Relaxed structures from a DFT study of the aqueous oxidation of the Si-Si bond of Si(OH)F-Si on an edge of a ten-atom cage cut from silicon and capped with H, as on a (100) face (a cluster model of silicon) by H2O2 with NH3; 3 further explicit waters, its parts already together, multistep oxidation

They can include metastable forms and fragments. Learned potentials proposed many of the starting structures.

The reactants' complex (1 F, 26 H, 1 N, 6 O and 10 Si atoms, singlet), relaxed in B3LYP-D4 in a continuum of water:
44
pbc="F F F"
O -1.133 -1.382 -0.467
Si -1.474 -0.076 0.389
F -3.023 -0.185 0.959
Si -0.083 0.109 2.29
Si -0.712 1.933 3.623
Si -0.622 3.903 2.35
Si 1.584 4.212 1.607
Si 2.227 2.409 0.247
Si 2.102 0.423 1.493
Si 0.773 2.337 -1.594
Si -1.42 1.931 -0.862
Si -2.063 3.73 0.503
O -2.842 -3.159 -1.384
O -2.032 -4.353 -1.452
N 0.177 -3.584 0.414
O 2.506 -3.12 -1.203
O 0.573 -1.64 -2.457
O -0.533 -3.833 -3.622
H 0.284 -3.729 1.421
H -0.137 -1.153 3.088
H 0.193 2.062 4.799
H -2.095 1.727 4.138
H -1.032 5.064 3.194
H 1.688 5.483 0.837
H 2.496 4.316 2.781
H 3.627 2.618 -0.228
H 2.496 -0.734 0.642
H 3.07 0.5 2.623
H 0.837 3.64 -2.314
H 1.209 1.281 -2.55
H -2.333 1.842 -2.041
H -2.025 5.004 -0.269
H -3.461 3.536 0.982
H -2.21 -2.466 -1.012
H -1.515 -4.219 -2.295
H 1.106 -3.566 -0.054
H -0.314 -2.668 0.203
H -0.408 -4.324 0.005
H 1.92 -2.507 -1.712
H 3.113 -2.537 -0.721
H 0.74 -0.799 -2.909
H -0.079 -1.441 -1.719
H -1.05 -3.598 -4.407
H -0.122 -2.986 -3.315

The products' complex (1 F, 26 H, 1 N, 6 O and 10 Si atoms, singlet), relaxed in B3LYP-D4 in a continuum of water:
44
pbc="F F F"
O -0.457 -0.948 -1.717
Si -1.108 -1.403 -0.285
F -2.314 -2.418 -0.742
Si -2.116 0.43 0.764
Si -3.649 1.532 -0.63
Si -2.611 2.703 -2.381
Si -1.037 4.198 -1.486
Si 0.606 3.008 -0.303
Si -0.437 1.901 1.486
Si 1.701 1.562 -1.793
Si 0.2 0.078 -2.83
Si -1.522 1.274 -3.893
O -0.088 -2.163 0.66
O 1.638 -0.891 4.194
N 2.367 -1.213 1.421
O 1.172 -4.429 0.099
O 3.714 -3.649 0.726
O -0.518 -2.304 3.292
H 2.278 -1.027 2.44
H -2.845 -0.064 1.97
H -4.43 2.514 0.175
H -4.615 0.545 -1.188
H -3.659 3.473 -3.116
H -0.405 4.983 -2.585
H -1.717 5.159 -0.573
H 1.606 3.968 0.253
H 0.572 1.157 2.29
H -1.033 2.943 2.37
H 2.347 2.384 -2.856
H 2.772 0.803 -1.087
H 0.931 -0.753 -3.826
H -0.927 2.097 -4.984
H -2.499 0.331 -4.506
H 0.8 -1.361 3.948
H 1.377 0.036 4.31
H 3.016 -2.007 1.249
H 1.414 -1.488 1.057
H 2.706 -0.373 0.944
H 0.658 -3.585 0.264
H 1.042 -4.626 -0.841
H 2.827 -4.021 0.484
H 4.029 -4.201 1.457
H -0.407 -2.257 2.299
H -1.38 -1.898 3.469

An intermediate (1 F, 26 H, 1 N, 6 O and 10 Si atoms, singlet), relaxed in B3LYP-D4 in a continuum of water:
44
pbc="F F F"
O -0.262 -2.748 -0.449
Si 0.294 -1.146 -0.347
F -0.681 -0.773 -1.831
Si 2.277 -0.475 -1.432
Si 3.698 0.499 0.164
Si 2.636 2.303 1.229
Si 2.069 3.9 -0.397
Si 0.595 2.947 -1.956
Si 1.726 1.175 -3.006
Si -1.335 2.272 -0.797
Si -0.789 0.635 0.793
Si 0.665 1.648 2.328
O 1.073 -1.498 1.245
O 2.027 -2.607 1.183
N -3.42 -1.163 -1.913
O -4.102 -1.92 0.677
O -0.356 -2.173 3.469
O -2.021 -3.393 1.593
H -0.732 -2.94 -1.274
H 3 -1.585 -2.124
H 4.1 -0.507 1.192
H 4.958 0.998 -0.459
H 3.577 2.919 2.212
H 1.435 5.082 0.255
H 3.3 4.38 -1.088
H 0.23 3.98 -2.972
H 0.893 0.61 -4.105
H 2.95 1.746 -3.642
H -2.367 1.78 -1.753
H -1.905 3.482 -0.135
H -2.031 0.202 1.499
H 0.99 0.744 3.465
H 0.046 2.875 2.912
H -2.39 -1.02 -1.95
H 2.835 -2.183 1.524
H -3.7 -1.465 -0.942
H -3.893 -0.284 -2.151
H -3.693 -1.883 -2.591
H -3.364 -2.467 1.061
H -4.886 -2.488 0.716
H -0.684 -1.36 3.882
H 0.189 -1.867 2.701
H -1.386 -3.249 0.854
H -1.564 -2.981 2.362
